First-principles data

MgSc2In (space group C2/m, #12) was studied in r²SCAN+D3(BJ)-ATM, where its cell volume per atom equals 22.1 Å³ per atom.

Within r²SCAN+rVV10, the (100) surface of Ir4Ni5 (space group I4/mmm, #139) (film thickness 7.8 Å) (remark: doubtful: it includes the strain energy of another functional's geometry) is found to have a γ_surf of 3.39 J m-2.

Within DFT-PBEsol, Si substituting for Ga in Ir2ZnGa (space group Fm-3m) (1 in 8) is found to have a near-Fermi-level density of states (DOS, window half-width ≈ 0.4 eV) of 0.272 states/eV per atom.

A neutral Ag vacancy defect in AgTaO3 (space group R-3c, #167) (pure-element reservoirs, 40-atom supercell) was studied in DFT-PBEsol, where its E_f equals 0.43 eV.

Within optB86b-vdW, a 2D sheet of WMo2ReSe8 (space group Pm, #6) (N = 2 layers) is found to have an electron work function of 3.99 eV.

A neutral Cr vacancy defect in Sr3Cr2O8 (space group R-3m, #166) (pure-element reservoirs, 26-atom supercell) was studied in DFT (r2SCAN) (remark: doubtful: the cell, or its vacuum, may be too small for this result), where its E_f equals 12.05 eV.

Within optB86b-vdW, the (010) surface of BaCuSn (space group C2/m, #12) (film thickness 8.7 Å) is found to have an electron work function of 3.40 eV.

Within r²SCAN+rVV10, a neutral Al vacancy defect in RuCoNi2Al4 (space group P4/mmm, #123) (32-atom supercell) is found to have a near-Fermi-level density of states (DOS, window half-width ≈ 0.4 eV) of 0.306 states/eV per atom, a spin polarization ratio near the Fermi energy of 17.79 %, a total magnetization of the cell of 3.108 Bohr magnetons and a largest local spin magnetic moment μ_spin of 0.951 Bohr magnetons.

The (001) surface of AgAuTe (space group C2/m) (11.1 Å film) was studied in DFT (r2SCAN), where its ionization potential (IP) equals 5.21 eV.

Ca substituting for Sc (site 2 of 4) in Sr3Sc4O9 (space group R3) (1 in 8) was studied in r²SCAN+D3(BJ), where its substitution energy E_sub equals 4.31 eV.

Within hybrid DFT (HSE06), Sn2NiF6 (space group P-3) is found to have an a of 5.924 angstrom, a c of 4.735 angstrom, a density of 4.731 g cm⁻³, a ⟨dNN⟩ of 2.084 angstrom and a closest atom–atom distance of 2.044 angstrom.

CsY2TlSe4 (space group P-6m2, #187) was studied in DFT-PBEsol, where its C13 equals 26.61 GPa, its C33 equals 78.11 GPa, its C44 equals 24.63 GPa, its ν_VRH equals 0.263, its isotropic aggregate VP equals 3.520 km/s and its transverse wave speed cT in a polycrystalline solid equals 1.996 km/s.

The (001) surface of Ba2NbN3 (space group C2/c) (13.1 Å film) was studied in PET-MAD-S 1.6 (machine-learned potential), where its γ_surf equals 0.80 J m-2.

The (010) surface of Ca3Pd2Sn3 (space group C2/m, #12) (film thickness 4.6 Å) was studied in AM05 (remark: doubtful), where its near-Fermi-level density of states (DOS, window half-width ≈ 0.2 eV) equals 0.393 states/eV per atom.

Se substituting for P in MnFe4B2P (space group Fmmm) (1 in 4) was studied in DFT-PBEsol, where its a equals 7.678 angstrom, its b-axis length equals 7.679 angstrom, its c equals 10.19 angstrom, its average of the 10 shortest interatomic distances from the doping site equals 2.408 angstrom and its lattice volume change on a per-atom basis equals 1.577 %.

Within r²SCAN+D3(BJ), a sheet of Sn2PtS6 (space group C2/m) (2 layers) is found to have a conduction band minimum below the vacuum level of 4.87 eV.